Simulation summary

DFT (PBEsol) predicts that BiInSb2Te6 (Imm2) (+1.2% shear strain between [001] and [010]) has a density of states within about 0.2 eV of the Fermi level of 0.461 states/eV per atom, an energy relative to the unstrained cell of 0.004 meV/atom and a shear stress of 0.012 GPa. r2SCAN+D3(BJ) gives Hf₂S₅Se₃Zr₂ (Pm) (+1.5% shear strain between [100] and [010]) a mean electron effective mass of 0.48 m_e. rVV10 gives silver gallium arsenide (Ag₅GaAs) (P4/mmm) a volume of 19.6 Å³/atom. rVV10 predicts that C₆H₅I₂N (P2₁2₁2₁) (+2% biaxial strain in the (010) plane) has a theoretical band gap of 2.56 eV. PET-OMat-S (machine-learned potential) predicts that palladium germanide (Pd₂Ge) (P6₃/mmc) has a volume of 15.3 Å³/atom. DFT-LDA gives the Mg-Pt-Al compound MgPt₂Al (P4/mmm) (+1% uniaxial strain along [001], other dimensions held) a density of states within about 0.2 eV of the Fermi level of 0.294 states/eV per atom, a mean Fermi velocity of 7.188 10⁵ m/s, an energy relative to the unstrained cell of 0.949 meV/atom and a uniaxial stress, positive in tension of 2.247 GPa. r2SCAN meta-GGA gives In4N2AsSb (P-4m2) (+0.5% uniaxial strain along [100]) a density of states within about 0.2 eV of the Fermi level of 0.235 states/eV per atom, an energy relative to the unstrained cell of 0.067 meV/atom and a uniaxial stress, positive in tension of 0.246 GPa. r2SCAN meta-GGA gives SnGe4SiN8 (I-4) a volume of 11.6 Å³/atom.